VRu2O6 (P21) by r²SCAN+U → calculated energy gap 0.20 eV
TiMn3RuP4 (P21/m) by r²SCAN+rVV10 → volume 13.5 Å3/atom
Pt3GeSe5 (Cm) by r²SCAN+rVV10 → calculated density 9.70 g/cm3, signed distance to the hull of all other phases (positive above) 87 meV atom⁻¹, cohesive energy per atom 4.41 eV atom⁻¹, electronic DOS g(EF) 0.28 per eV per atom
NbAgS2 (P63/mmc) by r²SCAN+rVV10 → heat of formation -0.95 eV atom⁻¹